crystal  space group  case  theory  result
Ga6As5Sb  Pmm2  -  DFT-HSE06  theoretical max. energy gap near EF 0.857 eV; theoretical gap between the highest occupied and lowest unoccupied levels 0.857 eV
V2TiO5 (001)  Cmcm  14.6 Å film  DFT-r2SCAN  EA 3.6 eV